DFT results

With HSE06 hybrid DFT, we obtain for self-trapped holes (a peroxide at charge +2) in amorphous InGaZnO4 (remark: a learned potential made the glass; not checked against measurements, and a related check on crystals missed) a (+2/0) transition level standard deviation over sites at the upper edge of the valence band of 0.17 eV and a σ[ε(+2/0) − E_v] across sites at the VBM of 0.17 eV.